With r2SCAN, we obtain for beta-thorium tetrachloride(110) surface (9.0 Å thick) a surface formation energy of 0.30 J m-2. Calculations on tetragonal Hf2TiCN2(001) surface (I4/mmm) (6.9 Å thick) with PET-OMat-S (machine-learned potential) yield a surface formation energy of 0.79 J m-2. Experiment gives TiO2 (rutile, P42/mnm) a mean surface energy of 2.2 J/m² (calorimetry). With SevenNet-0+D3(BJ) (machine-learned potential), we obtain for the (100) surface of rutile TiO2 (P42/mnm) (11.6 Å film) a surface formation energy of 1.03 J m-2. Calculations on the (001) surface of SbTe2I (Pmma) (17.0 Å film) with PET-MAD-S 1.6 (machine-learned potential) yield a surface formation energy of 0.19 J m-2. With r2SCAN, we obtain for rhombohedral MgSnAs2(11-20) surface (R3m) (8.6 Å thick) (remark: doubtful: it includes the strain energy of another functional's geometry) a surface formation energy of 0.57 J m-2. With PBEsol, we obtain for the (11-20) surface of NaCrS2 (P-3m1) (5.3 Å film) a surface formation energy of 0.85 J m-2. With SevenNet-l3i5 (machine-learned potential), we obtain for the (010) surface of TaNbAsP (Pc) (14.5 Å film) a surface formation energy of 1.52 J m-2. In the lab, Al2O3 (phase not stated) shows a mean surface energy of 0.905 J/m² (face). With rigid-ion Morse (force field), we obtain for θ-aluminum oxide(100) surface (C2/m) (11.6 Å thick) a surface formation energy of 1.72 J m-2. With PBE, we obtain for hexagonal Fe3Sn(0001) surface (P63/mmc) (8.5 Å thick) (remark: doubtful: it includes the strain energy of another functional's geometry) a surface formation energy of 1.49 J m-2. With revPBE, we obtain for orthorhombic HfPdSi(010) surface (Pnma) (7.7 Å thick) (remark: doubtful: it includes the strain energy of another functional's geometry) a surface formation energy of 2.11 J m-2. With PBE, we obtain for monoclinic Li2AgBr3(010) surface (C2/m) (12.0 Å thick) a surface formation energy of 0.20 J m-2. With PBE+D3, we obtain for the (11-20) surface of Al4BiAs2Sb (R3m) (10.7 Å film) (remark: doubtful: it includes the strain energy of another functional's geometry) a surface formation energy of 0.68 J m-2. With PBE, we obtain for trigonal NiCuAl(11-20) surface (P3m1) (5.3 Å thick) (remark: doubtful: it includes the strain energy of another functional's geometry) a surface formation energy of 1.84 J m-2. Calculations on wurtzite mercury selenide(11-20) surface (P63mc) (10.9 Å thick) with PET-MAD-S 1.6 (machine-learned potential) yield a surface formation energy of 0.19 J m-2. Calculations on the (010) surface of Al5InAs6 (Cm) (12.2 Å film) with r2SCAN (remark: doubtful: it includes the strain energy of another functional's geometry) yield a surface formation energy of 0.85 J m-2. Experiment gives ZrO2 (monoclinic, P21/c) a mean surface energy of 2.9 J/m² (surface enthalpy, hydrated surface, averaged over facets, calorimetry on nanoparticles). With PBEsol, we obtain for orthorhombic zirconium dioxide(100) surface (Pca21) (10.5 Å thick) (remark: doubtful: the cells may differ in a second way, such as a distortion that only some of them made, so their differences needn't come from the stated change) a surface formation energy of 1.41 J m-2.